DFT results

rhombohedral Al$_{5}$In$_{3}$Sb$_{7}$As in R3m by DFT-r2SCAN → ρ 4.754 g cm⁻³, ⟨d$_{NN}$⟩ 2.666 angstrom, a 4.426 angstrom, lattice constant c 86.89 angstrom, average nearest-neighbor distance at the 4-coordinate In site 2.786 angstrom
monoclinic PbCdMg$_{2}$SeTe$_{3}$ in Pm by EV93 → effective mass of electrons 0.29 m₀
monoclinic PdPtBa$_{4}$ in C2/m by PET-OMat-S (machine-learned potential) → formation enthalpy -0.52 eV atom⁻¹
Fe4Pt3Ag2 in C2/m by DFT-PBEsol → net magnetic moment μ 1.41 μB per atom